First-principles data

At the transition-state theory on r2SCAN+rVV10 (no better than guessing on published processes) level, the initial uptake of B2H6 with no inhibitor on bare Si(100), with buckled dimers (p(2×2)) versus amorphous Si2N2O with 1.7 NH2, 3.4 OH and 3.4 NH per nm² (precursor at 10 Pa) (remark: this method missed its lab check on sticking probabilities; first steps on ideal surfaces, not a film's selectivity; one patch of a glass that a learned potential made; the slab has a lower form; this approach missed its lab check on selectivity; uptake on Si2N2O may be too low; uptake on bare Si may be too low) shows a base-10 logarithm of the relative uptake rate on bare silicon versus Si2N2O at 400 °C of 5.4.